Calculated properties

LAK on r²SCAN geometries predicts that an O atom (bonded to 2 In and 1 Zn; 3.01 Å from the defect) at an O vacancy (charge +2; the missing O was bonded to 1 In, 1 Ga and 1 Zn; nearest metals In at 1.8 Å, Zn at 2.1 Å, Ga at 2.5 Å, Zn at 2.8 Å and Zn at 3.1 Å) in InGaZnO4 (amorphous, low density, 5.24 g/cm³) (remark: such values missed their lab check; a learned potential made the glass; includes a lasting rearrangement of the glass) has a ¹⁷O quadrupolar coupling constant C_Q of 5.59 MHz.